DFT results

Crystal; Symmetry; Theory; Result
C30H30N2O16Tm2; P-1, triclinic; r2SCAN+rVV10; "n(N 2p) per atom summed over filled states 2.9; band center ε_2p − E_VBM of occupied N states -3.94 eV; n(H 1s) per atom summed over filled states 0.6; band center ε_1s − E_VBM of occupied H states -5.06 eV; n(Tm 5d) per atom summed over filled states 1.1; band center ε_5d − E_VBM of occupied Tm states -3.65 eV"
CsCoCl3·2H2O; Pcca, orthorhombic; r2SCAN+U; "n(H 1s) per atom summed over filled states 0.4; band center ε_1s − E_VBM of occupied H states -7.27 eV; n(Cl 3p) per atom summed over filled states 5.7; band center ε_3p − E_VBM of occupied Cl states -1.43 eV"
LaNiGa2; Cmmm; r²SCAN; "n(Ga 4s) per atom summed over filled states 1.1; occupied Ga 4s band center relative to the Fermi level -6.39 eV; n(Ga 4p) per atom summed over filled states 2.3; occupied Ga 4p band center relative to the Fermi level -2.52 eV"
CaGaI3; C2/m, monoclinic; r2SCAN+rVV10; "n(Ga 4s) per atom summed over filled states 2.0; band center ε_4s − E_VBM of occupied Ga states -3.41 eV; n(Ga 4p) per atom summed over filled states 1.1; n(I 5p) per atom summed over filled states 5.5; band center ε_5p − E_VBM of occupied I states -2.03 eV"
Ba2Cu2FeF12; P-1, triclinic; r2SCAN+U; "n(Ba 5p) per atom summed over filled states 6.0; band center ε_5p − E_VBM of occupied Ba states -10.01 eV; n(Cu 3d) per atom summed over filled states 8.9; band center ε_3d − E_VBM of occupied Cu states -4.54 eV; n(Fe 3d) per atom summed over filled states 5.5; band center ε_3d − E_VBM of occupied Fe states -6.18 eV"
Y3CoIn3Si2; P-62m, hexagonal; r²SCAN; "n(Y 4d) per atom summed over filled states 2.2; occupied Y 4d band center relative to the Fermi level -2.53 eV; n(Co 3d) per atom summed over filled states 7.9; occupied Co 3d band center relative to the Fermi level -1.73 eV; n(In 5s) per atom summed over filled states 1.0; occupied In 5s band center relative to the Fermi level -6.45 eV"
Ca2Pt2AsP; Pmc21; r²SCAN; "n(Pt 5d) per atom summed over filled states 9.0; occupied Pt 5d band center relative to the Fermi level -4.05 eV; n(As 4s) per atom summed over filled states 1.7; occupied As 4s band center relative to the Fermi level -11.78 eV; n(As 4p) per atom summed over filled states 4.3; occupied As 4p band center relative to the Fermi level -3.58 eV"
Ba4Al3Sn; Pmm2, orthorhombic; r²SCAN; "n(Sn 5p) per atom summed over filled states 3.7; occupied Sn 5p band center relative to the Fermi level -1.62 eV"
C6H8Cl8N4Pt; Pnnm, orthorhombic; r2SCAN+rVV10; "n(Pt 5d) per atom summed over filled states 8.0; band center ε_5d − E_VBM of occupied Pt states -3.26 eV; n(C 2p) per atom summed over filled states 2.5; band center ε_2p − E_VBM of occupied C states -5.13 eV; n(N 2p) per atom summed over filled states 3.6; band center ε_2p − E_VBM of occupied N states -6.56 eV"
Tm(HCO2)3; R3m; r²SCAN; "n(Tm 5d) per atom summed over filled states 1.2; band center ε_5d − E_VBM of occupied Tm states -4.17 eV; n(H 1s) per atom summed over filled states 0.8; band center ε_1s − E_VBM of occupied H states -5.71 eV; n(C 2p) per atom summed over filled states 2.0; band center ε_2p − E_VBM of occupied C states -5.95 eV"
FeCu6Zn3; P21/m, monoclinic; r²SCAN; "n(Fe 3d) per atom summed over filled states 6.8; occupied Fe 3d band center relative to the Fermi level -2.71 eV; n(Cu 3d) per atom summed over filled states 9.8; occupied Cu 3d band center relative to the Fermi level -3.24 eV; n(Zn 3d) per atom summed over filled states 10; occupied Zn 3d band center relative to the Fermi level -7.71 eV"
Zn2(HPO3)2·5H2O; P-1, triclinic; r²SCAN; "n(Zn 3d) per atom summed over filled states 10; band center ε_3d − E_VBM of occupied Zn states -3.57 eV; n(H 1s) per atom summed over filled states 0.5; band center ε_1s − E_VBM of occupied H states -5.78 eV; n(P 3p) per atom summed over filled states 1.5; band center ε_3p − E_VBM of occupied P states -5.21 eV"
Pd6Ge2Sb; P-62m; r²SCAN; "n(Sb 5s) per atom summed over filled states 1.5; occupied Sb 5s band center relative to the Fermi level -10.69 eV; n(Sb 5p) per atom summed over filled states 3.3; occupied Sb 5p band center relative to the Fermi level -4.90 eV"
K3CaIr2O9; P63/mmc, hexagonal; r²SCAN; "n(K 3p) per atom summed over filled states 6.0; occupied K 3p band center relative to the Fermi level -12.51 eV; n(Ir 5d) per atom summed over filled states 5.9; occupied Ir 5d band center relative to the Fermi level -5.58 eV; n(O 2p) per atom summed over filled states 4.9; occupied O 2p band center relative to the Fermi level -3.14 eV"
Sc4GeTeSe2; P2/m, monoclinic; r²SCAN; "n(Te 5s) per atom summed over filled states 1.7; occupied Te 5s band center relative to the Fermi level -12.76 eV; n(Te 5p) per atom summed over filled states 4.6; occupied Te 5p band center relative to the Fermi level -4.34 eV; n(Se 4p) per atom summed over filled states 4.8; occupied Se 4p band center relative to the Fermi level -4.87 eV"
Cs3V2Br9; P63/mmc, hexagonal; r2SCAN+U+rVV10; "n(Cs 5p) per atom summed over filled states 6.0; band center ε_5p − E_VBM of occupied Cs states -7.03 eV; n(V 3d) per atom summed over filled states 3.5; band center ε_3d − E_VBM of occupied V states -1.79 eV; n(Br 4p) per atom summed over filled states 5.5; band center ε_4p − E_VBM of occupied Br states -1.98 eV"
RhPaTe2; P21/m, monoclinic; r2SCAN+rVV10; "n(Rh 4d) per atom summed over filled states 8.1; band center ε_4d − E_VBM of occupied Rh states -3.28 eV; n(Pa 6d) per atom summed over filled states 2.9; n(Pa 5f) per atom summed over filled states 1.7; band center ε_5f − E_VBM of occupied Pa states -1.69 eV; n(Te 5s) per atom summed over filled states 1.7"
YRuGa4; P21/m, monoclinic; r²SCAN; "n(Ga 4p) per atom summed over filled states 2.0; occupied Ga 4p band center relative to the Fermi level -3.44 eV"
SrSnWO6; P-31c, trigonal; r²SCAN; "n(O 2p) per atom summed over filled states 5.0; band center ε_2p − E_VBM of occupied O states -1.84 eV"
V5Rh6Ga; Immm, orthorhombic; r²SCAN; "n(Ga 4p) per atom summed over filled states 2.4; occupied Ga 4p band center relative to the Fermi level -3.90 eV"
YSc3C2Te2; P3m1; r²SCAN; "n(Te 5p) per atom summed over filled states 4.6; occupied Te 5p band center relative to the Fermi level -3.31 eV"
Rb2USe3S; Immm, orthorhombic; r2SCAN+rVV10; "n(Rb 4p) per atom summed over filled states 6.0; band center ε_4p − E_VBM of occupied Rb states -10.49 eV; n(U 6d) per atom summed over filled states 3.0; n(U 5f) per atom summed over filled states 2.8; band center ε_5f − E_VBM of occupied U states -1.44 eV; n(Se 4p) per atom summed over filled states 4.5"
Mn2AmCmO6; Pmn21; r2SCAN+U; "n(Mn 3d) per atom summed over filled states 4.9; occupied Mn 3d band center relative to the Fermi level -4.51 eV; n(Am 6d) per atom summed over filled states 1.2; occupied Am 6d band center relative to the Fermi level -4.72 eV; n(Am 5f) per atom summed over filled states 6.2; occupied Am 5f band center relative to the Fermi level -0.76 eV"
AgNiAlF6; P-31c, trigonal; r2SCAN+U; "n(F 2p) per atom summed over filled states 5.7; band center ε_2p − E_VBM of occupied F states -4.62 eV"